Calculated properties

With r2SCAN, we obtain for InCa2 (space group P63/mmc, hexagonal) a plasma frequency ωp of 2.94 eV, a Fermi velocity vF (rms) of 2.98 ×10⁵ m/s, a λ × ρ0 of 18.3 ×10⁻¹⁶ Ω m², a lowest plasma frequency ωp of 2.38 eV, a maximum plasma frequency of 3.83 eV and a ρλ product along the best axis of 11.1 ×10⁻¹⁶ Ω m².
With r2SCAN, we obtain for GaCu3Ca2 (space group P63/mmc, hexagonal) a plasma frequency ωp of 3.64 eV, a Fermi velocity vF (rms) of 4.40 ×10⁵ m/s, a λ × ρ0 of 19.0 ×10⁻¹⁶ Ω m², a lowest plasma frequency ωp of 3.14 eV, a maximum plasma frequency of 4.47 eV and a ρλ product along the best axis of 13.1 ×10⁻¹⁶ Ω m².
With r2SCAN, we obtain for In2Au4La3 (space group C2/m, monoclinic) a plasma frequency ωp of 3.40 eV, a Fermi velocity vF (rms) of 4.18 ×10⁵ m/s, a λ × ρ0 of 19.9 ×10⁻¹⁶ Ω m², a lowest plasma frequency ωp of 2.93 eV, a maximum plasma frequency of 3.88 eV and a ρλ product along the best axis of 16.9 ×10⁻¹⁶ Ω m².
With r2SCAN, we obtain for AgCuRh (space group P4/nmm, tetragonal) a plasma frequency ωp of 5.24 eV, a Fermi velocity vF (rms) of 4.97 ×10⁵ m/s, a λ × ρ0 of 10.6 ×10⁻¹⁶ Ω m², a lowest plasma frequency ωp of 4.20 eV, a maximum plasma frequency of 5.70 eV and a ρλ product along the best axis of 9.20 ×10⁻¹⁶ Ω m².
Calculations on Zn2LaSr (space group P4/mmm, tetragonal) with r2SCAN yield a plasma frequency ωp of 3.56 eV, a Fermi velocity vF (rms) of 4.54 ×10⁵ m/s, a λ × ρ0 of 19.9 ×10⁻¹⁶ Ω m², a lowest plasma frequency ωp of 3.33 eV, a maximum plasma frequency of 3.98 eV and a ρλ product along the best axis of 17.1 ×10⁻¹⁶ Ω m².
With r2SCAN, we obtain for Co2YCaSi4 (space group Amm2, orthorhombic) a plasma frequency ωp of 4.33 eV, a Fermi velocity vF (rms) of 4.76 ×10⁵ m/s, a λ × ρ0 of 13.3 ×10⁻¹⁶ Ω m², a lowest plasma frequency ωp of 2.59 eV, a maximum plasma frequency of 5.24 eV and a ρλ product along the best axis of 9.00 ×10⁻¹⁶ Ω m².
Calculations on Al8Co2Y (space group Pbam, orthorhombic) with r2SCAN yield a plasma frequency ωp of 2.46 eV, a Fermi velocity vF (rms) of 3.17 ×10⁵ m/s, a λ × ρ0 of 29.2 ×10⁻¹⁶ Ω m², a lowest plasma frequency ωp of 1.55 eV, a maximum plasma frequency of 3.41 eV and a ρλ product along the best axis of 17.4 ×10⁻¹⁶ Ω m².
Calculations on PbPd6Sc (space group P4/mmm, tetragonal) with r2SCAN yield a plasma frequency ωp of 3.85 eV, a Fermi velocity vF (rms) of 5.98 ×10⁵ m/s, a λ × ρ0 of 21.9 ×10⁻¹⁶ Ω m², a lowest plasma frequency ωp of 3.79 eV, a maximum plasma frequency of 3.96 eV and a ρλ product along the best axis of 20.1 ×10⁻¹⁶ Ω m².
With r2SCAN, we obtain for ScCa2Se3 (space group Fddd, orthorhombic) a plasma frequency ωp of 2.90 eV, a Fermi velocity vF (rms) of 4.24 ×10⁵ m/s, a λ × ρ0 of 25.7 ×10⁻¹⁶ Ω m², a lowest plasma frequency ωp of 2.80 eV, a maximum plasma frequency of 3.00 eV and a ρλ product along the best axis of 23.9 ×10⁻¹⁶ Ω m².
Calculations on Ce3Cs2S6 (space group C2/m, monoclinic) with r2SCAN+rVV10 yield a plasma frequency ωp of 0.25 eV, a Fermi velocity vF (rms) of 0.20 ×10⁵ m/s, a λ × ρ0 of 183 ×10⁻¹⁶ Ω m², a lowest plasma frequency ωp of 0.02 eV, a maximum plasma frequency of 0.30 eV and a ρλ product along the best axis of 122 ×10⁻¹⁶ Ω m².
Calculations on Ni12Ga3Ge (space group P4/mmm) with r2SCAN yield a plasma frequency ωp of 3.07 eV, a Fermi velocity vF (rms) of 2.65 ×10⁵ m/s, a λ × ρ0 of 16.1 ×10⁻¹⁶ Ω m², a lowest plasma frequency ωp of 2.72 eV, a maximum plasma frequency of 3.23 eV and a ρλ product along the best axis of 14.7 ×10⁻¹⁶ Ω m².
Calculations on Rb3Cu2InF9 (space group C2/m) with r2SCAN+U yield a plasma frequency ωp of 0.32 eV, a Fermi velocity vF (rms) of 1.25 ×10⁵ m/s, a λ × ρ0 of 752 ×10⁻¹⁶ Ω m², a lowest plasma frequency ωp of 0.18 eV, a maximum plasma frequency of 0.49 eV and a ρλ product along the best axis of 374 ×10⁻¹⁶ Ω m².
With r2SCAN, we obtain for Ru5W (space group Amm2, orthorhombic) a plasma frequency ωp of 6.20 eV, a Fermi velocity vF (rms) of 4.87 ×10⁵ m/s, a λ × ρ0 of 6.79 ×10⁻¹⁶ Ω m², a lowest plasma frequency ωp of 4.98 eV, a maximum plasma frequency of 7.14 eV and a ρλ product along the best axis of 5.11 ×10⁻¹⁶ Ω m².
Calculations on Hf4O (space group Cmce, orthorhombic) with r2SCAN yield a plasma frequency ωp of 3.15 eV, a Fermi velocity vF (rms) of 4.00 ×10⁵ m/s, a λ × ρ0 of 20.4 ×10⁻¹⁶ Ω m², a lowest plasma frequency ωp of 2.39 eV, a maximum plasma frequency of 4.00 eV and a ρλ product along the best axis of 12.9 ×10⁻¹⁶ Ω m².
Calculations on Cu2Ca (space group Imma, orthorhombic) with r2SCAN yield a plasma frequency ωp of 4.99 eV, a Fermi velocity vF (rms) of 7.05 ×10⁵ m/s, a λ × ρ0 of 14.4 ×10⁻¹⁶ Ω m², a lowest plasma frequency ωp of 4.47 eV, a maximum plasma frequency of 5.55 eV and a ρλ product along the best axis of 11.7 ×10⁻¹⁶ Ω m².
Calculations on GaAu3Y (space group Pnma, orthorhombic) with r2SCAN yield a plasma frequency ωp of 4.20 eV, a Fermi velocity vF (rms) of 5.89 ×10⁵ m/s, a λ × ρ0 of 17.5 ×10⁻¹⁶ Ω m², a lowest plasma frequency ωp of 3.82 eV, a maximum plasma frequency of 4.55 eV and a ρλ product along the best axis of 14.8 ×10⁻¹⁶ Ω m².